Simulation summary

formula, space group, case, functional, remark, result, lab value
MgCdZn2S4, R3m, -, LAK, -, hole effective mass (harmonic mean over directions) 0.647 m_e, -
Cs2BaF4, I4/mmm, -, r2SCAN+D4, doubtful, hole effective mass (harmonic mean over directions) 4.510 m_e, -
Sr2PbS3, Immm, -, HSE, -, hole effective mass (harmonic mean over directions) 0.438 m_e, -
Mg4Nb2O9, P321, P321 order with 50% unlike pairs, r²SCAN, -, hole effective mass (harmonic mean over directions) 1.625 m_e; ΔE relative to the P-3c1 configuration 148.3 meV/atom, -
SrLa2HfO6, R-3, -, LAK, -, hole effective mass (harmonic mean over directions) 1.722 m_e, -
BeO2, Pa-3, -, r2SCAN+D4, doubtful, hole effective mass (harmonic mean over directions) 1.083 m_e, -
2H-BaNiO3, -, +2% biaxial strain in the (11-20) plane, GGA-PBEsol, -, hole effective mass (harmonic mean over directions) 1.947 m_e; E_strained − E_unstrained 6.203 meV/atom; average in-plane stress (tensile positive) 3.998 GPa, -
BaSrTi2O6, R3m, -, HISS, doubtful, hole effective mass (harmonic mean over directions) 1.103 m_e, -
Rb2Ag2SnSe4, C222, -, r²SCAN, -, hole effective mass (harmonic mean over directions) 0.531 m_e; median optical excitation energy 5.436 eV, -
LaCuOSe, P4/nmm, -, PBEsol+U, -, hole effective mass (harmonic mean over directions) 0.519 m_e, "LaCuOSe (P4/nmm): hole mass = 1.6 m_e (1.7e+21 carriers per cm³, 298 K, Mg-doped, degenerate p-type, epitaxial film, free-carrier absorption)"
KAgHgS2, C2/m, "+3% biaxial strain in the (010) plane, other dimensions held", r²SCAN, doubtful, hole effective mass (harmonic mean over directions) 0.351 m_e, -
CaTi2O4-type MgAl2O4, -, -, r²SCAN, doubtful, hole effective mass (harmonic mean over directions) 1.206 m_e, -
HCl, Pnma, at 6 GPa, rev-vdW-DF2, -, hole effective mass (harmonic mean over directions) 0.979 m_e, -
BiAsS4, I-4, -, GGA-PBEsol, -, hole effective mass (harmonic mean over directions) 0.795 m_e, -
N2O, Pnma, -, GAM, doubtful, hole effective mass (harmonic mean over directions) 4.261 m_e, -
KO, Cmce, -1.5% uniaxial strain along [100], GGA-PBEsol, doubtful, hole effective mass (harmonic mean over directions) 4.805 m_e, -
C18H18Cl2N2O2, P-1, -2% biaxial strain in the (010) plane, r2SCAN+rVV10, -, hole effective mass (harmonic mean over directions) 2.920 m_e; E_strained − E_unstrained 0.525 meV/atom; average in-plane stress (tensile positive) -0.495 GPa, -
PbMn2Cl6, P-31m, +1% uniaxial strain along [0001], r²SCAN, doubtful, hole effective mass (harmonic mean over directions) 1.558 m_e, -
ε-Bi2O3, Pccn, -, r²SCAN, -, hole effective mass (harmonic mean over directions) 0.859 m_e, -
C2H9N11O8, C2/c, at 1 GPa, LDA, -, hole effective mass (harmonic mean over directions) 5.074 m_e, -
Cs2NaLi2Br5, P-1, -, r²SCAN, -, hole effective mass (harmonic mean over directions) 1.386 m_e; ΔE relative to the C2/m configuration 37.52 meV/atom, -
Lu3FeO6, Cmc21, -, GGA-PBEsol, -, hole effective mass (harmonic mean over directions) 2.058 m_e; maximum local spin moment 3.770 μB; median optical excitation energy 7.773 eV, -
Pb2Cd3SeTe4, Cm, -, v2-sregTM, -, hole effective mass (harmonic mean over directions) 1.045 m_e, -
WMo2Se6, P-6m2, "+3% biaxial strain in the (0001) plane, other dimensions held", r²SCAN, -, hole effective mass (harmonic mean over directions) 0.945 m_e, -
Rb2SiH5F, I4mm, -, BEEF-vdW, -, hole effective mass (harmonic mean over directions) 1.915 m_e, -
Ti2SnSiO8, Imm2, -, r²SCAN, -, hole effective mass (harmonic mean over directions) 1.700 m_e, -
La2STeH2, P-3m1, -, r²SCAN, -, hole effective mass (harmonic mean over directions) 0.732 m_e, -
VPO5, P42/mbc, +2% uniaxial strain along [001], WC, doubtful, hole effective mass (harmonic mean over directions) 7.090 m_e, -
Pb4CdS4Te, I4/m, "+1% uniaxial strain along [100], other dimensions held", GGA-PBEsol, doubtful, hole effective mass (harmonic mean over directions) 0.404 m_e, -
LiCN, Pnma, +3.6% shear strain between [001] and [010], HSE, doubtful: two programs disagree under PBEsol, hole effective mass (harmonic mean over directions) 4.568 m_e, -
Cd3S2Te, Cm, "+4.5% biaxial strain in the (001) plane, other dimensions held", r²SCAN, -, hole effective mass (harmonic mean over directions) 0.313 m_e; E_strained − E_unstrained 36.73 meV/atom; average in-plane stress (tensile positive) 4.394 GPa, -
Pb2Sn3O8, C2/m, -, r2SCAN-L, doubtful, hole effective mass (harmonic mean over directions) 1.202 m_e, -